Compound; Case; Theory; Remark; Result
an extra P atom in amorphous TaN; relaxed from the largest voids, mean over sites; PBEsol on r²SCAN geometries; "the same calculation in r2SCAN missed its lab check; a learned potential made the glass; the glass settled further at some sites; single hops understate the barrier to diffusion"; "lowest single-hop migration barrier 1.86 eV; E_sol at the TS of the minimum-barrier hop (vs. bulk P) 1.74 eV"
an extra Al atom in amorphous WN; relaxed from the largest voids, mean over sites; PBEsol on r²SCAN geometries; "the same calculation in r2SCAN missed its lab check; a learned potential made the glass; other atoms move most in some hops; some hops don't start from their lowest state; single hops understate the barrier to diffusion"; "lowest single-hop migration barrier 1.46 eV; E_sol at the TS of the minimum-barrier hop (vs. bulk Al) 0.52 eV"
Pd atom dissolved interstitially in amorphous Ta36Si14N50; largest-void insertion with ionic relaxation, mean of the per-site values; RPBE on r²SCAN geometries; "the same calculation in r2SCAN missed its lab check; a learned potential made the glass; the glass settled further at some sites; single hops understate the barrier to diffusion"; "lowest single-hop migration barrier 1.14 eV; E_sol at the TS of the minimum-barrier hop (vs. bulk Pd) 1.70 eV"
an extra Si atom in amorphous Ta36Si14N50; relaxed from the largest voids, mean over sites; r²SCAN; "this method missed its lab check; a learned potential made the glass; some hops don't start from their lowest state; the glass settled further at some sites; single hops understate the barrier to diffusion"; "lowest single-hop migration barrier 1.20 eV; E_sol at the TS of the minimum-barrier hop (vs. bulk Si) 1.91 eV"
Mo atom dissolved interstitially in amorphous Ta50N32O18; largest-void insertion with ionic relaxation, mean of the per-site values; RPBE on r²SCAN geometries; "the same calculation in r2SCAN missed its lab check; a learned potential made the glass; some hops end in hardly any well; a lower path may be missing; the glass settled further at some sites; single hops understate the barrier to diffusion"; "lowest single-hop migration barrier 1.53 eV; E_sol at the TS of the minimum-barrier hop (vs. bulk Mo) 2.88 eV"
Mg atom dissolved interstitially in amorphous Ta36Si14N50; largest-void insertion with ionic relaxation, mean of the per-site values; RPBE on r²SCAN geometries; "the same calculation in r2SCAN missed its lab check; a learned potential made the glass; some hops end in hardly any well; the glass settled further at some sites; single hops understate the barrier to diffusion"; "lowest single-hop migration barrier 2.10 eV; E_sol at the TS of the minimum-barrier hop (vs. bulk Mg) 1.56 eV"
Rh atom dissolved interstitially in amorphous Ta50N32O18; largest-void insertion with ionic relaxation, mean of the per-site values; r²SCAN; "this method missed its lab check; a learned potential made the glass; the glass settled further at some sites; other atoms move most in some hops; single hops understate the barrier to diffusion"; "lowest single-hop migration barrier 1.88 eV; E_sol at the TS of the minimum-barrier hop (vs. bulk Rh) 1.72 eV"
Ti atom dissolved interstitially in amorphous W36Si14N50; largest-void insertion with ionic relaxation, mean of the per-site values; r²SCAN; "this method missed its lab check; a learned potential made the glass; some hops don't start from their lowest state; the glass settled further at some sites; other atoms move most in some hops; single hops understate the barrier to diffusion"; "lowest single-hop migration barrier 1.42 eV; E_sol at the TS of the minimum-barrier hop (vs. bulk Ti) -0.94 eV"
an extra Mo atom in amorphous Ru50Ti50; relaxed from the largest voids, mean over sites; r²SCAN; "this method missed its lab check; a learned potential made the glass; single hops understate the barrier to diffusion"; lowest single-hop migration barrier 1.20 eV
Zn atom dissolved interstitially in amorphous TaC; largest-void insertion with ionic relaxation, mean of the per-site values; PBEsol on r²SCAN geometries; "the same calculation in r2SCAN missed its lab check; a learned potential made the glass; the glass settled further at some sites; other atoms move most in some hops; single hops understate the barrier to diffusion"; "lowest single-hop migration barrier 1.75 eV; E_sol at the TS of the minimum-barrier hop (vs. bulk Zn) 1.69 eV"
Ir atom dissolved interstitially in amorphous Ti47N33O20; largest-void insertion with ionic relaxation, mean of the per-site values; RPBE on r²SCAN geometries; "the same calculation in r2SCAN missed its lab check; a learned potential made the glass; other atoms move most in some hops; single hops understate the barrier to diffusion"; "lowest single-hop migration barrier 1.65 eV; E_sol at the TS of the minimum-barrier hop (vs. bulk Ir) 3.22 eV"
B atom dissolved interstitially in amorphous TiN; largest-void insertion with ionic relaxation, mean of the per-site values; r²SCAN; "this method missed its lab check; a learned potential made the glass; some hops don't start from their lowest state; single hops understate the barrier to diffusion"; "lowest single-hop migration barrier 1.02 eV; E_sol at the TS of the minimum-barrier hop (vs. bulk B) 1.54 eV"
Cu atom dissolved interstitially in amorphous W64B20N16; largest-void insertion with ionic relaxation, mean of the per-site values; RPBE on r²SCAN geometries; "the same calculation in r2SCAN missed its lab check; a learned potential made the glass; single hops understate the barrier to diffusion"; "lowest single-hop migration barrier 1.55 eV; E_sol at the TS of the minimum-barrier hop (vs. bulk Cu) 2.56 eV"
Ru atom dissolved interstitially in amorphous Ti47N33O20; largest-void insertion with ionic relaxation, mean of the per-site values; PBEsol on r²SCAN geometries; "the same calculation in r2SCAN missed its lab check; a learned potential made the glass; single hops understate the barrier to diffusion"; "lowest single-hop migration barrier 1.26 eV; E_sol at the TS of the minimum-barrier hop (vs. bulk Ru) 2.74 eV"
Ag atom dissolved interstitially in amorphous MoN; largest-void insertion with ionic relaxation, mean of the per-site values; r²SCAN; "this method missed its lab check; a learned potential made the glass; other atoms move most in some hops; single hops understate the barrier to diffusion"; "lowest single-hop migration barrier 1.04 eV; E_sol at the TS of the minimum-barrier hop (vs. bulk Ag) 3.23 eV"
Al atom dissolved interstitially in amorphous Ti42C17N41; largest-void insertion with ionic relaxation, mean of the per-site values; PBEsol on r²SCAN geometries; "the same calculation in r2SCAN missed its lab check; a learned potential made the glass; some hops end in hardly any well; single hops understate the barrier to diffusion"; "lowest single-hop migration barrier 1.31 eV; E_sol at the TS of the minimum-barrier hop (vs. bulk Al) 0.11 eV"
Mo atom dissolved interstitially in amorphous Ru46W28N26; largest-void insertion with ionic relaxation, mean of the per-site values; r²SCAN; "this method missed its lab check; a learned potential made the glass; other atoms move most in some hops; some hops don't start from their lowest state; single hops understate the barrier to diffusion"; "lowest single-hop migration barrier 1.19 eV; E_sol at the TS of the minimum-barrier hop (vs. bulk Mo) 1.46 eV"
K atom dissolved interstitially in amorphous Ru50Ta50; largest-void insertion with ionic relaxation, mean of the per-site values; r²SCAN; "this method missed its lab check; a learned potential made the glass; single hops understate the barrier to diffusion"; lowest single-hop migration barrier 1.28 eV
Pt atom dissolved interstitially in amorphous TaN; largest-void insertion with ionic relaxation, mean of the per-site values; r²SCAN; "this method missed its lab check; a learned potential made the glass; other atoms move most in some hops; single hops understate the barrier to diffusion"; "lowest single-hop migration barrier 1.96 eV; E_sol at the TS of the minimum-barrier hop (vs. bulk Pt) 2.54 eV"
Rh atom dissolved interstitially in amorphous Ta4N5; largest-void insertion with ionic relaxation, mean of the per-site values; r²SCAN; "this method missed its lab check; a learned potential made the glass; the glass settled further at some sites; single hops understate the barrier to diffusion"; "lowest single-hop migration barrier 1.29 eV; E_sol at the TS of the minimum-barrier hop (vs. bulk Rh) 1.56 eV"
Rh atom dissolved interstitially in amorphous Ta50Si20N30; largest-void insertion with ionic relaxation, mean of the per-site values; RPBE on r²SCAN geometries; "the same calculation in r2SCAN missed its lab check; a learned potential made the glass; the glass settled further at some sites; single hops understate the barrier to diffusion"; "lowest single-hop migration barrier 1.22 eV; E_sol at the TS of the minimum-barrier hop (vs. bulk Rh) 0.54 eV"
Ti atom dissolved interstitially in amorphous Ru70Ta30; largest-void insertion with ionic relaxation, mean of the per-site values; PBEsol on r²SCAN geometries; "the same calculation in r2SCAN missed its lab check; a learned potential made the glass; some hops end in hardly any well; single hops understate the barrier to diffusion"; lowest single-hop migration barrier 1.72 eV
an extra Hf atom in amorphous TaN; relaxed from the largest voids, mean over sites; PBEsol on r²SCAN geometries; "the same calculation in r2SCAN missed its lab check; a learned potential made the glass; single hops understate the barrier to diffusion"; "lowest single-hop migration barrier 2.30 eV; E_sol at the TS of the minimum-barrier hop (vs. bulk Hf) 0.96 eV"
K atom dissolved interstitially in amorphous W2N; largest-void insertion with ionic relaxation, mean of the per-site values; RPBE on r²SCAN geometries; "the same calculation in r2SCAN missed its lab check; a learned potential made the glass; single hops understate the barrier to diffusion"; "lowest single-hop migration barrier 3.42 eV; E_sol at the TS of the minimum-barrier hop (vs. bulk K) 5.21 eV"
Ir atom dissolved interstitially in amorphous Ru70Ta30; largest-void insertion with ionic relaxation, mean of the per-site values; PBEsol on r²SCAN geometries; "the same calculation in r2SCAN missed its lab check; a learned potential made the glass; single hops understate the barrier to diffusion"; lowest single-hop migration barrier 2.00 eV
Ta atom dissolved interstitially in amorphous TiSi; largest-void insertion with ionic relaxation, mean of the per-site values; PBEsol on r²SCAN geometries; "the same calculation in r2SCAN missed its lab check; a learned potential made the glass; single hops understate the barrier to diffusion"; "lowest single-hop migration barrier 1.32 eV; E_sol at the TS of the minimum-barrier hop (vs. bulk Ta) 1.27 eV"
Be atom dissolved interstitially in amorphous Ta2N; largest-void insertion with ionic relaxation, mean of the per-site values; RPBE on r²SCAN geometries; "the same calculation in r2SCAN missed its lab check; a learned potential made the glass; the glass settled further at some sites; single hops understate the barrier to diffusion"; "lowest single-hop migration barrier 0.97 eV; E_sol at the TS of the minimum-barrier hop (vs. bulk Be) 0.79 eV"
Ir atom dissolved interstitially in amorphous TaC; largest-void insertion with ionic relaxation, mean of the per-site values; r²SCAN; "this method missed its lab check; a learned potential made the glass; the glass settled further at some sites; other atoms move most in some hops; single hops understate the barrier to diffusion"; "lowest single-hop migration barrier 2.01 eV; E_sol at the TS of the minimum-barrier hop (vs. bulk Ir) 1.27 eV"
Ti atom dissolved interstitially in amorphous WSi2; largest-void insertion with ionic relaxation, mean of the per-site values; PBEsol on r²SCAN geometries; "the same calculation in r2SCAN missed its lab check; a learned potential made the glass; single hops understate the barrier to diffusion"; "lowest single-hop migration barrier 1.37 eV; E_sol at the TS of the minimum-barrier hop (vs. bulk Ti) 0.04 eV"
an extra Mg atom in amorphous TaC; relaxed from the largest voids, mean over sites; r²SCAN; "this method missed its lab check; a learned potential made the glass; the glass settled further at some sites; other atoms move most in some hops; single hops understate the barrier to diffusion"; "lowest single-hop migration barrier 1.93 eV; E_sol at the TS of the minimum-barrier hop (vs. bulk Mg) 1.29 eV"
an extra W atom in amorphous Ni60Nb40; relaxed from the largest voids, mean over sites; RPBE on r²SCAN geometries; "the same calculation in r2SCAN missed its lab check; a learned potential made the glass; other atoms move most in some hops; single hops understate the barrier to diffusion"; lowest single-hop migration barrier 1.54 eV
Ag atom dissolved interstitially in amorphous Ta2N; largest-void insertion with ionic relaxation, mean of the per-site values; RPBE on r²SCAN geometries; "the same calculation in r2SCAN missed its lab check; a learned potential made the glass; other atoms move most in some hops; single hops understate the barrier to diffusion"; "lowest single-hop migration barrier 1.90 eV; E_sol at the TS of the minimum-barrier hop (vs. bulk Ag) 3.08 eV"